Computed values

Q: What does HSE06 on r2SCAN+rVV10 geometries give for an α-In2Se3-type monolayer of Ga2S3 (at -4% biaxial strain, relaxed from a polar start, fourfold metal below and sixfold above) (remark: not checked against measurements)?
A: The P_2D (out of plane, positive upward) is -15.64 pC/m and the electrostatic potential step ΔV (upper minus lower vacuum) is -1.767 V.

Q: What does DFT-r2SCAN give for S substituting for Si at the (211) twin boundary in C11b MoSi2 (one solute atom per 0.85 nm²) (remark: not checked against measurements)?
A: The effect of solute on work of separation, per solute atom, Rice-Wang (positive = cohesion-enhancing, negative = embrittling), ground-state solute site on either fracture surface is -1.71 eV, the change in ideal work of separation per area, solute in its most stable free-surface site on either side is -0.32 J/m² and the free-surface segregation energy ΔE$_{seg}$^FS in MoSi$_2$, relative to the solute on a substitutional bulk site, for the most stable site on either fracture surface (negative = segregation favored) is -2.91 eV.